DFT results

| compound | case | functional | remark | isotropic part of the ²⁹Si hyperfine tensor [MHz] | ²⁹Si dipolar hyperfine coupling T (A∥ = a$_{iso}$ + 2T) [MHz] |
|---|---|---|---|---|---|
| diamond cubic silicon | pair made of a tin substitutional and nitrogen in an interstitial position, charge 0, spin 1/2, about Cs symmetry, nucleus: Si with 1 N at 1.76 Å and 3 Si at 2.33 to 2.44 Å, 3.05 Å from the atom with the most spin | PBEsol on HSE06 geometries | sensitive to the k-mesh; the isotropic part lacks core polarization | -47.8 | -0.52 |